transition-state theory with Eckart tunneling on PW6B95-D3(BJ)//ωB97X-D3(BJ) run on gas-phase protolysis SiH(N(CH3)2)3 + N2H4 → SiH(N(CH3)2)2(NHNH2) + HN(CH3)2 (remark: the same calculation in ωB97M-V missed its lab check on rates) finished: log10 rate constant (cm3 molecule-1 s-1, 100 °C, high-P limit) = -30.0, log10 rate constant (cm3 molecule-1 s-1, 200 °C, high-P limit) = -27.0, log10 rate constant (cm3 molecule-1 s-1, 300 °C, high-P limit) = -24.9, log10 rate constant (cm3 molecule-1 s-1, 400 °C, high-P limit) = -23.4
PBEsol ΔSCF on r2SCAN+rVV10 geometries run on bare β-Si3N4(0001), C atom (bonded to O and Mo; C-O 1.15 Å, C-Mo 1.98 Å; one of 3 alike) of intact adsorbed Mo(CO)6, coverage 0.67 per nm² (remark: its lab check passed, but had no case like this; the surface is metastable, as it has a lower form; at best metastable, as a reacted form is lower) finished: C 1s binding energy (referenced to the vacuum level of the adsorbate-free surface, calibrated to one measured line) = 292.41 eV
PBEsol on HSE06 geometries run on 4H-SiC, cadmium atom occupying a silicon lattice site, 4H polytype, charge -1, spin 1/2, on the hexagonal site of Si, about C1 symmetry, nucleus: C with 3 Si at 1.84 to 1.85 Å and 1 Cd at 2.22 Å, with the most spin finished: carbon-13 contact hyperfine coupling = 25.1 MHz, b(¹³C) (where A∥ = a + 2b) = 31.1 MHz, local spin population from Voronoi analysis = 0.326 electrons
r2SCAN on r2SCAN+rVV10 geometries run on bare InP(110), F atom (in F5W; bonded to W; F-W 1.90 Å; one of 4 alike) of the adsorbed product of the step WF6 → WF5* + F*, coverage 0.68 per nm² (remark: the product may have lower forms; less sure, as electrons probably drifted into a level that the hole pulls down) finished: q_Bader(F) with the core hole (hole charge included) = -0.01 e, adsorbate Bader electron gain in the core-hole state (overstates charge transfer) = 0.43
PBEsol run on (101) surface of α-cristobalite SiO2 with 4.9 Q³ silanols/nm², band of the symmetric Si-C stretch of CH3 bonded to Si (mixed with the symmetric Si-O stretch of O bonded to two Si; one mode per cell) at the reacting site before the step O-SiMe3* + BCl3 → O-BCl2* + SiMe3Cl (earlier: SiMe3(NMe2) binds at O-H and loses NMe2 as HNMe2), simulation cell of 1.6 nm² (remark: such values missed their lab check in r2SCAN+rVV10; less sure, as it couples to atoms that were held) finished: harmonic normal-mode frequency = 586 cm^-1
RPBE//rev-vdW-DF2 run on Ir(100) slab with a SiH adsorbate layer, A = 1.19 nm² finished: mean reaction energy per adsorbate for forming the adlayer from SiH4(g) and H2(g), at 10.9 nm⁻² = -1.95 eV, mean reaction energy per adsorbate for forming the adlayer from SiH4(g) and H2(g), at 11.8 nm⁻² = -1.80 eV, mean reaction energy per adsorbate for forming the adlayer from SiH4(g) and H2(g), at 13.4 nm⁻² = -1.50 eV
DD-r2SCAN run on rutile (TiO2), titanium vacancy, net magnetization 0 μB (q = -2), 1 μB (q = -3), metastable geometry for q = -3 (remark: one charge is never the lowest (negative U); the carrier moves to other atoms on the way, and a lower barrier may exist; depends on the cell's size; such barriers missed their lab check, and real ones can be far lower) finished: classical thermal barrier for electron capture from the 1D configuration-coordinate model, starting charge state -2 = 0.00 eV, Marcus electron-capture barrier, q = -2 = 0.01 eV
r²SCAN run on α-Al2O3 in R-3c, carbon atom occupying an aluminum lattice site complexed with a gallium atom occupying an aluminum lattice site, charge +3, C1 symmetry, local vibrational mode: the highest of 3 (remark: its lab check passed, but had no case like this) finished: ¹²C→¹³C isotope shift of the harmonic frequency for the defect's C atom = -41.3 cm^-1, harmonic isotopic shift on replacing ¹⁶O with ¹⁸O at a site 1.29 Å from the defect's C = -10.9 cm^-1
optB86b-vdW on r2SCAN geometries run on W in Pm-3n, tantalum at a substitutional site, most stable of the symmetry-inequivalent sites (remark: not checked against measurements) finished: heat of solution of Ta from bulk tantalum = -0.25 eV
ωB97M-V//ωB97X-D3(BJ) run on the gas-phase ligand exchange Ga(C2H5)3 + GeH4 → GaH(C2H5)2 + GeH3CH2CH3 (remark: not checked against measurements) finished: ΔH_r(T = 298 K) = -0.5 kJ/mol, reaction free energy ΔG at 100 °C and 1 bar = -13.0 kJ/mol, reaction free energy ΔG at 200 °C and 1 bar = -17.1 kJ/mol, reaction free energy ΔG at 300 °C and 1 bar = -21.3 kJ/mol, reaction free energy ΔG at 400 °C and 1 bar = -25.7 kJ/mol
PBEsol run on rutile TiO2 codoped with 1 W_Ti and 2 N_O per 16 f.u., energetically lowest arrangement found, zero-stress geometry, Fmm2, a_rutile ≤ b_rutile (ideal rutile cell) (remark: not checked against measurements; undoped rutile TiO2 comes out much too soft; includes local shifts around the defects) finished: mean Ti polar displacement along the a axis = 0.000 Å, avg. Ti polar shift ∥ b = 0.000 Å, average c-axis polar displacement of titanium atoms = 0.080 Å
r²SCAN run on Ta2N in P-31m, vanadium atom occupying a tantalum lattice site, chemical-potential range limited by precipitation of the pure elements or by vacancies forming spontaneously, without other compounds as competing phases (remark: not checked against measurements) finished: V impurity formation energy in the Ta-rich limit, referenced to bulk V = 0.19 eV, V impurity formation energy in the N-rich limit, referenced to bulk V = -1.35 eV
r2SCAN molecular dynamics run on initially bare cubic TaN(100), then modified (added F: 7.8 per nm²), recoil ejection of F from the surface, momentum imparted along the outward normal to the topmost atom, F, held to the surface by 1 F-Ta bond, 0.77 nm² surface cell at 0 K (remark: not checked against measurements; r2SCAN probably overstates the slab's magnetism) finished: outward E_kin of F after escape (estimate for 6.18 eV recoil) = 0.16 eV, outward E_kin of F after escape (estimate for 8.732 eV recoil) = 2.71 eV
HSE06 on r2SCAN geometries run on amorphous phase of In-Ga-Zn-O with 2:1:3 cation stoichiometry, O atom (of a hydroxyl; neighbours In at 2.16 Å (which has 6 O), In at 2.20 Å (6 O), In at 2.36 Å (6 O); H at 0.975 Å; 0.98 Å from the defect) at interstitial H (charge +1; as a hydroxyl; nearest metals In at 2.5 Å, Zn at 2.6 Å, In at 2.6 Å, Zn at 2.7 Å and Zn at 2.8 Å) (remark: such values missed their lab check; a learned potential made the glass) finished: ¹⁷O C_Q = -5.95 MHz, electric-field-gradient (EFG) asymmetry η = 0.68
G0W0@ωB97X-D3(BJ)//ωB97X-D3(BJ) run on gaseous MoCl4(NEt2), name: tetrachloro(diethylamido)molybdenum (remark: not checked against measurements) finished: ionization energy of occupied level 1, counted from the highest, degenerate levels grouped = 8.7 eV, ionization energy of occupied level 2, counted from the highest, degenerate levels grouped = 10.0 eV, ionization energy of occupied level 3, counted from the highest, degenerate levels grouped = 10.0 eV, ionization energy of occupied level 4, counted from the highest, degenerate levels grouped = 10.3 eV, ionization energy of occupied level 5, counted from the highest, degenerate levels grouped = 10.7 eV, ionization energy of occupied level 6, counted from the highest, degenerate levels grouped = 10.7 eV
TASK run on near-interfacial Cl_i defect in an a-HfO2/a-InGaZn4O7 stack, 3.2 Å into the amorphous InGaZn4O7 from interface 2, bonded to 3 Hf + 1 In + 1 Zn at charge +3, bonded to 2 Zn at charge -1 (remark: one site in one model; not converged with the cell's size; the same calculation in HSE06 missed its lab check) finished: defect effective U parameter centered on charge state 0 = -0.17 eV
ωB97X-D3(BJ) run on vapor-phase ligand metathesis of CuI with SiH2Cl2 giving CuH and SiHCl2I finished: length of the newly formed Cu–H bond in the first product = 1.49 Å, Mayer bond order of the new Cu-H bond in the first product = 1.02, Hirshfeld atomic charge of copper in product 1 = 0.20 e, interatomic distance R(Si-I) of the newly created bond in the second product = 2.40 Å, Mayer bond order of the second product's new silicon–iodine bond = 1.21, Hirshfeld charge on Si in the second product = 0.30 e
LAK on r2SCAN geometries run on amorphous oxide of In and Zn in the atomic ratio 2:1, Zn atom (bonded to 4 O at 1.86 to 2.09 Å), defect-free, melt-quenched sample 6 (remark: such values missed their lab check; a learned potential made the glass) finished: ⁶⁷Zn quadrupolar coupling constant C_Q = 26.2 MHz
r2SCAN on r2SCAN+rVV10 geometries run on adsorbate-free Mo (110) facet, Ru atom (bonded to 6 C, and to 4 Mo of the surface) of intact adsorbed Ru(EtCp)2, 0.89 nm⁻² coverage (remark: partly dissociated, with a bond stretched by over 18%) finished: Bader charge on Ru in the ground state = -0.04 e, q_Bader(Ru) with the core hole (hole charge included) = -0.28 e
HISS run on MgO in Fm-3m, vacancy of Mg, net spin 2 μB at charge 0 and 1 μB at charge -1 (remark: this method missed its lab check) finished: trap level E_t − E_v (0/-1) = 1.30 eV, trap depth E_c − E_t (0/-1) = 6.51 eV
PBEsol on HSE06 geometries run on wurtzite GaN in P6_3mc, iron atom occupying a gallium lattice site complexed with an indium atom occupying a gallium lattice site, charge 0, spin 5/2, about Cs symmetry, nucleus: Ga with 4 N at 1.94 to 1.96 Å, 3.19 Å from the atom with the most spin, mean of 2 alike finished: local spin population from Voronoi analysis = 0.014 electrons
PBEsol at r2SCAN's lattice run on zircon-type ZrSiO4, lanthanum atom occupying a zirconium lattice site complexed with a phosphorus atom occupying a silicon lattice site, q = -2, point group C1 finished: average distance between the defect P atom and 3 neighboring O atoms = 1.578 Å
HSE06 run on w-AlN, germanium atom occupying an aluminum lattice site complexed with a titanium atom occupying an aluminum lattice site, charge -1, spin 1/2, about Cs symmetry, nucleus: Al with 4 N at 1.86 to 1.90 Å, 3.32 Å from the atom with the most spin, mean of 2 alike finished: e²qQ/h of ²⁷Al = -2.65 MHz, EFG asymmetry (V_xx − V_yy)/V_zz = 0.41, local spin population from Voronoi analysis = 0.005 electrons, s-orbital spin population in the atom's PAW sphere = 0.002 electrons, p-projected spin magnetization within the atom's PAW sphere = 0.002 electrons
RPBE//r2SCAN+rVV10 run on H-covered Si(001)-(2×1) with rebonded SB step edges, apart from the reacting sites, reaction SiH3Cl(g) → SiH2Cl* + H* (dissociative adsorption) at the two atoms of the upper terrace's last dimer (bare Si and bare Si), surface supercell of 4.73 nm² (remark: r2SCAN+rVV10 missed its lab check on barriers) finished: activation barrier relative to the adsorbed state = 0.18 eV, energy of the transition state above the separated reactants = 0.38 eV, activation energy for the back reaction = 2.12 eV, overall energy barrier (largest rise from any state to a later one) = 0.38 eV
PBE0-D3(BJ) on r2SCAN+rVV10 geometries run on a-HfAl2O5, one Ar atom, site of lowest insertion energy in one supercell, nearest atom of the unperturbed glass 2.27 Å from its center, tightest contact Ar–O 2.67 Å (remark: not checked against measurements; a learned potential made the glass) finished: dissolution energy (referenced to the free gas, negative if favorable) = 1.12 eV
RPBE//rev-vdW-DF2 run on Rh(cyclo[C(CHCH3)CHCHCHCH])(cod) adsorbed on Rh(100), cod: 1,5-cyclooctadiene (remark: the same calculation in rev-vdW-DF2 missed its lab check; an adsorbate's ring lies on the surface, and has nearly left its metal; some starts fell apart, so it may be short-lived) finished: formation energy E_f with respect to solid rhodium and gaseous CH4 and H2 = 17.35 eV
r2SCAN ΔSCF run on amorphous phase of In-Ga-Zn-O with 1:4:1 cation stoichiometry, O atom (of those within 4 Å) whose 1s level changes most at an O vacancy (charge +2) (remark: not checked against measurements; a learned potential made the glass; most sites include a lasting rearrangement of the glass) finished: O 1s ΔBE spread (1σ over 34 sites) = 0.50 eV
ωB97X-D3(BJ) run on the reactant complex of the gas-phase ligand exchange GaH2(C2H5) + AlH3 → GaH3 + AlH2(C2H5), singlet finished: Ga–C distance (bond broken in the reaction) = 1.96 Å, Ga-C MBO (bond broken on reaction) = 1.03, Al–H distance (bond broken in the reaction) = 1.74 Å, Al-H MBO (bond broken on reaction) = 0.50, Ga-H bond distance (bond that forms during the reaction) = 1.76 Å, MBO of the Ga–H bond that forms in the reaction = 0.44
optB88-vdW//rev-vdW-DF2 run on reaction ZrCp2Cl2(g) + 6 SiH3Cl(g) → ZrSi2(s) + 2 CpH(g) + 4 SiCl2(g) + 8 H2(g) (remark: this method missed its lab check, putting depositions too far uphill) finished: ΔE_rxn (electronic) = 7.23 eV, reaction Gibbs energy at 200 °C with all gaseous species at partial pressures of 1 bar = 2.53 eV, reaction Gibbs energy at 300 °C with all gaseous species at partial pressures of 1 bar = 1.64 eV, reaction Gibbs energy at 400 °C with all gaseous species at partial pressures of 1 bar = 0.74 eV
rev-vdW-DF2 run on Cu(100) (clean surface), ordered monolayer of the thiol C11H22S (R-SH → RS* + ½ H2, R = undec-10-enyl), 2-molecule cell, 4.51 molecules/nm² (remark: this kind of calculation missed its lab check; without the metal adatoms that real thiolates bind; such tilts were far too large) finished: mean chain tilt from the substrate normal = 37 °
RPBE//r2SCAN+rVV10 run on clean Ge(001)-2x1, reaction SiH2Cl2(g) → SiHCl2* + H* (dissociative adsorption; SiHCl2 goes to the B atom and H to the Ge atom) at the two atoms of one dimer (bare Ge and bare B), surface supercell of 2.56 nm² (remark: not checked against measurements) finished: reaction energy relative to the separated reactants, product at the best site found = -1.06 eV
ωB97X-D3(BJ) run on gas-phase protolysis Pt(CH3)2CpCl + HCl → Pt(CH3)CpCl2 + CH4 finished: d(Pt-C) for the reacting bond of reactant 1 = 2.05 Å, Mayer bond order (MBO) of the reactive Pt–C bond in the first reactant = 0.92, Hirshfeld stockholder charge of the first reactant's platinum atom = 0.49 e, H–Cl interatomic distance for the bond undergoing reaction in the second reactant = 1.28 Å, MBO(H–Cl) for the reacting bond in the second reactant = 0.99